Computed values

Formula  Space group  System  Theory  Remark  Result
a 2-atom Pt cluster on monolayer WSe2  -  lowest form found, unreacted with the surface  r²SCAN+rVV10  this method missed its lab check; the flat form isn't level  binding energy per atom relative to isolated adatoms (positive = bound) 0.23 eV; adatom detachment energy (one atom, final state an isolated adatom) 0.45 eV; E$_{f}$/atom, referenced to the bulk metal 3.21 eV; cluster binding energy per atom with respect to atoms in vacuum (> 0 if bound) 2.90 eV
interstitial H near the interface of Al2O3 on GaN(0001)  -  2.5 Å into the GaN from interface 1, the Ga face, (0001), of GaN against Al2O3, bonded to 1 N at charge +1, bonded to 2 Ga at charge -1  HISS  one site in one model; shallow levels aren't counted; its depth differs with its charge  energetically favoured charge state with E$_{F}$ at the top of the GaN valence band 1 e; stable charge state at the CBM of GaN -1 e
amorphous In-Ga-Zn oxide (In:Ga:Zn = 4:2:3)  -  O atom (bonded to 2 In and 1 Ga at 1.87 to 2.14 Å), defect-free, quenched sample 2  HSE06 on r²SCAN geometries  such values missed their lab check; a learned potential made the glass; the sign means little, as η is near 1  nuclear quadrupole coupling constant C_Q of ¹⁷O 4.61 MHz
ScAl7N8  Cm  As on Al's site, an ordered alloy, on the 2a site with 4 N neighbours at a mean 1.91 Å  r²SCAN with HSE06 band edges  a charge may not be stable; a further charge may be stable  lower end of the stable charge-state range -4 e
non-crystalline SiO$_{2}$ with 4.1 surface OH groups per square nanometer  -  reaction O-H* + RuCpEt(CO)2 → O-RuEt(CO)2* + CpH (RuCpEt(CO)2 = dicarbonyl(cyclopentadienyl)(ethyl)ruthenium), lateral cell area: 1.45 nm²  r²SCAN+rVV10  not checked against measurements; one patch of a glass that a learned potential made; the reference surface relaxed to a lower form; the slab has a lower form  reaction energy from the separated reactants to the adsorbed products 0.21 eV; ΔE$_{r}$ for non-interacting reactants going to non-interacting products 1.08 eV; reaction energy from the separated reactants to the separated products, with the surface annealed 0.85 eV; by-product desorption energy 0.87 eV
aqueous-phase scission of the germanium–oxygen bond in GeCl(OH)$_{2}$-OGeH$_{3}$ (a molecular model for GeO$_{2}$) by HF  -  associative attack at 1 molar etchant, with 3 more water molecules included explicitly  LC-ωPBE-D3(BJ)/SMD//B3LYP-D4  this method missed its lab check  reactant-complex free energy at 25 °C, referenced to the free reactants 18.3 kJ mol⁻¹; Gibbs free energy of the first transition state (Ge-F bond formation and 2 H transfers) relative to the separated reactants at 25 °C 35.2 kJ mol⁻¹; Gibbs free energy of the first intermediate (adduct) relative to the separated reactants at 25 °C 18.3 kJ mol⁻¹; TS2 free energy referenced to the free reactants (H-transfer step, T = 25 °C) 17.7 kJ mol⁻¹; Gibbs free energy of the second intermediate (adduct) relative to the separated reactants at 25 °C 13.5 kJ mol⁻¹; relative Gibbs energy of TS3 (Ge-O scission, 25 °C, separated reactants = 0) 39.2 kJ mol⁻¹
AlMe2Cl adsorbed on hydroxylated tetragonal SrTiO3(001), SrO-ended, with 3.3 OH that bridge two Sr and 3.3 lattice OH per nm²  -  adsorbed without dissociation, 0.83/nm²  r²SCAN+rVV10  partly dissociated, with a bond stretched by over 18%; the real surface's reconstruction is left out; the surface is metastable, as it has a lower form  adsorption-induced deformation energy of the surface 1.02 eV; deformation energy of the adsorbate 2.06 eV; interaction energy (E$_{int}$) of the distorted fragments, adsorbate and surface -6.29 eV; non-local dispersion part of the adsorption energy -0.47 eV
hydrogenated amorphous silicon carbonitride (a-SiCN:H, 21 at.% H, Si$_{46}$N$_{32}$C$_{26}$H$_{28}$ cell)  -  one NH3 molecule, bottleneck site of one cell, centred 1.9 Å from the nearest atom of the original gas-free glass, encircled by 9 Si, 3 C and 6 N ring atoms, nearest contact hydrogen to hydrogen at 1.66 Å  r²SCAN on r²SCAN+rVV10 geometries  not checked against measurements; the glass is a bond-switching model; for the intact gas, which may also react with the glass  permeation energy barrier ΔE$_{perm}$ (top of the easiest pathway through the glass, with the free gas as zero) 1.53 eV; overall diffusion barrier along the optimal minimum-energy path (MEP) through the glass, referenced to the lowest-energy site 2.00 eV